DFT results

Compound	Space group	Functional	Remark	Result
FrBiCl14	P1	r²SCAN+rVV10	-	formation energy relative to the convex hull 69 meV atom⁻¹; calculated density 2.84 g/cc; formation energy per atom including spin-orbit coupling -0.657 eV/atom
Li2Sr8B20O36(B2O5)(OH)2	P-1	r²SCAN + spin-orbit coupling	-	spin-orbit-induced spin splitting in the valence band 0.00 meV; valence-band spin-splitting constant 0.00 eV Å; conduction-band spin splitting 0.00 meV; conduction-band spin-splitting coefficient α 0.00 eV Å
Sc3BiPO	P2_1/m	r²SCAN	-	ħω_p (intraband, unscreened) 2.05 eV; smallest principal value of unscreened ħω_p 1.41 eV; first (lowest) plasmon energy 15.25 eV; absorptance averaged over the solar spectrum in the opaque limit 62 %; VLT (10 nm film) 35 %; bandwidth of hyperbolic dispersion 0.00 eV
Ti5Sn2As2	Cmce	r²SCAN	-	reflectance (λ = 450 nm) 44 %; reflectance (λ = 550 nm) 46 %; reflectance (λ = 633 nm) 47 %; reflectance (λ = 650 nm) 48 %
CdPuO4	Cmmm	r²SCAN	-	electron DOS effective mass 17 m_e; effective density of states in the conduction band at 300 K 1.7e+21 per cm³; separation between the lowest conduction band and the next one of the same spin 0.31 eV; hole mass 2.2 m_e; m_h* (DOS) 8.3 m_e; hole effective density of states (Nv) at 300 K 6e+20 per cm³
In7Ga5	Pmm2	r²SCAN	-	ε_2 at 3 eV excluding the intraband (Drude) term 4.5; ε_2 at 5 eV excluding the intraband (Drude) term 0.98
C1b MnRhSb	-	r²SCAN	-	ε_2 at 3 eV excluding the intraband (Drude) term 13; ε_2 at 5 eV excluding the intraband (Drude) term 7.7
BaHgOsO6	C2	r²SCAN	-	formation energy -1.38 eV/atom
RaGdAuSe3	Cmcm	r²SCAN+rVV10	-	magnetization M 0.00 μB/atom
PbLu2Se4	Pnma	r²SCAN+rVV10	-	electron effective mass m* 0.80 m_e
CaAuBr4	P2_1/c	r²SCAN+rVV10	-	electron effective mass m* 9.10 m_e
Cs3SbBr7	P4/mbm	r²SCAN+rVV10	-	distance between the nearest antimony and bromine atoms 2.67 Å; distance between the nearest cesium and bromine atoms 3.57 Å
Ca2Co2As2N	C2/m	r²SCAN	-	elastic stiffness C46 4.1 GPa
Pt2Sb	Aea2	r²SCAN	-	unscreened plasma frequency 3.10 eV; √⟨v_F²⟩ 3.73 ×10⁵ m/s; ρλ 20.9 ×10⁻¹⁶ Ω m²; minimum unscreened plasma frequency 2.70 eV; ħω_p (max) 3.76 eV; product of bulk resistivity and mean free path (ρ_0λ) along the optimal axis 16.5 ×10⁻¹⁶ Ω m²
Y12Co6Cu	Im-3	r²SCAN	-	elastic stiffness C11 77.7 GPa; elastic stiffness C12 36.2 GPa; elastic stiffness C44 27.8 GPa
MoSi2	Pnma	r²SCAN	-	σ_abs/V for a small spherical nanoparticle in water at λ = 400–700 nm 3.8 μm²/μm³; σ_abs/V for a small spherical nanoparticle in water at λ = 700–1350 nm 1.5 μm²/μm³
CaLaMg4Ir2	Amm2	r²SCAN	-	unscreened plasma frequency 3.39 eV; √⟨v_F²⟩ 4.55 ×10⁵ m/s; ρλ 20.9 ×10⁻¹⁶ Ω m²; minimum unscreened plasma frequency 2.60 eV; ħω_p (max) 3.72 eV; product of bulk resistivity and mean free path (ρ_0λ) along the optimal axis 16.5 ×10⁻¹⁶ Ω m²
CaPd2Al9	I4_1/amd	r²SCAN	metallic, and in good metals electrons carry most of the heat	Pugh's ductility index (B/G) 3.09; longitudinal sound velocity v_L 5.85 km/s; sound velocity v_T (shear mode) 2.78 km/s; mean sound speed 3.13 km/s; Debye temperature θ_D 362 K; minimum phonon thermal conductivity 0.96 W m-1 K-1
GaSn	Pmmn	r²SCAN	-	ħω_p (intraband, unscreened) 8.61 eV; smallest principal value of unscreened ħω_p 5.44 eV; first (lowest) plasmon energy 13.40 eV; −ε′/ε″ (633 nm) 1.0; absorptance averaged over the solar spectrum in the opaque limit 18 %; VLT (10 nm film) 8 %
LaPtCl	R-3m	r²SCAN+rVV10	-	m_h* (ab plane) 2.0 m_e; hole effective mass along c 3.2 m_e
La2ScNi3Ge4	P-4m2	r²SCAN	-	electric field gradient V_zz at La 5.99 ×10²¹ V/m²; EFG asymmetry parameter η at the La site 0.53; absolute value of the nuclear quadrupole coupling constant of lanthanum 29.8 MHz; highest pure quadrupole resonance frequency of lanthanum 6.20 MHz; electric field gradient V_zz at Sc -0.55 ×10²¹ V/m²; EFG asymmetry parameter η at the Sc site 0.00
Pb2AcFeO6	R3	r²SCAN+U	-	electron DOS effective mass 0.93 m_e; effective density of states in the conduction band at 300 K 2.2e+19 per cm³; separation between the lowest conduction band and the next one of the same spin 0.47 eV; hole mass 2.2 m_e; m_h* (DOS) 2.7 m_e; hole effective density of states (Nv) at 300 K 1.1e+20 per cm³
La2Al3Sn	Pmm2	r²SCAN	-	number of 5s electrons per tin atom in filled states 1.2; normalized first moment of the occupied Sn 5s projected density of states about E_F -8.12 eV; number of 5p electrons per tin atom in filled states 2.9; normalized first moment of the occupied Sn 5p projected density of states about E_F -2.66 eV
K3Tb2BiTe6	C2/m	r²SCAN+rVV10	-	effective mass of holes in the a direction 1.4 m_e; hole eff. mass (b direction) 1.4 m_e; out-of-plane hole effective mass (⊥ ab) 3.9 m_e